rhombohedral CsLaSTe(11-20) slab (space group No. 160), 4.5 Å film | optB88-vdW | electron affinity (EA) 2.39 eV
RbAgF2 (space group R-3m), (10-10) surface, 7.1 Å film | LDA | electron affinity (EA) 3.49 eV
monoclinic SrGaTaO<sub>5</sub>(110) slab (space group No. 15), 10.4 Å film | vdW-DF-cx | electron affinity (EA) 2.27 eV
cubic Rb<sub>3</sub>Bi(110) slab, 6.3 Å film | GGA-PBEsol | electron affinity (EA) 2.12 eV
PbCdSnS3 (space group P3m1), (11-20) surface, 6.0 Å film | r²SCAN+rVV10 | electron affinity (EA) 4.25 eV
orthorhombic strontium molybdate(VI) (space group No. 63), (100) facet, 11.4 Å film | HSE12 | electron affinity (EA) 2.75 eV
hexagonal magnesium monosulfide(10-10) slab (space group No. 186), 6.9 Å film | r²SCAN | electron affinity (EA) 3.54 eV
double perovskite Sr<sub>2</sub>ScSbO<sub>6</sub>(010) slab (space group No. 14), 11.4 Å film | HSE06 | electron affinity (EA) 3.00 eV
orthorhombic YSc<sub>2</sub>N<sub>3</sub>(100) slab (space group No. 63), 17.1 Å film | WC | electron affinity (EA) 2.70 eV
trigonal MgZn<sub>5</sub>Se<sub>4</sub>Te<sub>2</sub>(10-10) slab (space group No. 157), 18.5 Å film | HISS | electron affinity (EA) 3.41 eV
Rb<sub>2</sub>AuCuTe<sub>2</sub>, (100)-oriented film, about 8 Å thick (on the ordered crystal's own axes), with Cs for the outermost Rb | HSE06 | electron affinity (EA) 1.57 eV
tetragonal Cs<sub>2</sub>GeI<sub>4</sub>(100) slab (space group No. 139), 5.8 Å film | HSEsol | electron affinity (EA) 3.09 eV
monoclinic MgGaAs(100) slab (space group No. 5), 11.1 Å film | HSE12 | electron affinity (EA) 4.04 eV
rhombohedral holmium oxide fluoride(10-11) slab, 9.7 Å film | GGA-PBEsol | electron affinity (EA) 3.79 eV
trigonal HgSbP(11-20) slab (space group No. 156), 3.8 Å film | GGA-PBEsol | electron affinity (EA) 4.11 eV
monoclinic Pb<sub>3</sub>Zn<sub>2</sub>S<sub>2</sub>Te<sub>3</sub>(010) slab (space group No. 8), 8.2 Å film | BEEF-vdW | electron affinity (EA) 4.06 eV
NaHClBr (space group Cm), (010) surface, 8.8 Å film | GGA-PBEsol | electron affinity (EA) 2.15 eV
cubic Sc<sub>2</sub>CrH<sub>6</sub>(111) slab (space group No. 225), 3.7 Å film | HISS | electron affinity (EA) 1.91 eV
monoclinic Sc<sub>4</sub>GeO<sub>8</sub>(100) slab (space group No. 12), 10.1 Å film | r²SCAN+D3(BJ)-ATM | electron affinity (EA) 4.23 eV
orthorhombic CdZnSe<sub>2</sub>(100) slab (space group No. 31), 8.2 Å film | HSE06 | electron affinity (EA) 3.74 eV
Sr2SnS3 (space group C2/c), (001) surface, 11.9 Å film | optB88-vdW | electron affinity (EA) 1.84 eV
Te<sub>2</sub>As<sub>2</sub>Se, atomically thin sheet | GGA-PBEsol | electron affinity (EA) 4.13 eV
hexagonal Zn<sub>3</sub>Se<sub>2</sub>Te(10-10) slab (space group No. 186), 7.1 Å film | LDA | electron affinity (EA) 3.84 eV
In2PbF4 (space group I4/mmm), sheet, 3 layers | HSE06 | electron affinity (EA) 3.33 eV
NaO (space group Immm), (010) surface, 19.4 Å film | HISS | electron affinity (EA) 1.60 eV
MgCu<sub>2</sub>Se<sub>2</sub>, (11-20)-oriented film, about 8 Å thick (on the ordered crystal's own axes), with Te for the outermost Se | HSE06 | electron affinity (EA) 3.39 eV
InAlS3 (space group Cmc21), sheet, 2 layers | HISS | electron affinity (EA) 4.24 eV
monoclinic Ga<sub>4</sub>Se<sub>3</sub>S (space group No. 8), atomically thin sheet, 1 layer | r²SCAN+D3(BJ) (remark: doubtful) | electron affinity (EA) 3.64 eV
beta-bismuth(III) fluoride(100) slab, 6.5 Å film | r²SCAN+D4 | electron affinity (EA) 2.63 eV
monoclinic GaAlN<sub>2</sub>(010) slab (space group No. 8), 7.9 Å film | GGA-PBEsol | electron affinity (EA) 3.57 eV
rhombohedral rubidium calcium trichloride(11-20) slab (space group No. 161), 7.5 Å film | GGA-PBEsol | electron affinity (EA) 2.05 eV
monoclinic ScAgF<sub>4</sub>(010) slab (space group No. 14), 7.8 Å film | HISS | electron affinity (EA) 3.21 eV